Computed values

| crystal | symmetry | system | theory | mean atomic volume [Å^3/atom] |
|---|---|---|---|---|
| ordered Sn₀.₁Ge₀.₇Si₀.₂ | R3m, #160 | (0001)-plane biaxial strain: +1% | PET-MAD-S 1.6 (machine-learned potential) | 23.8 |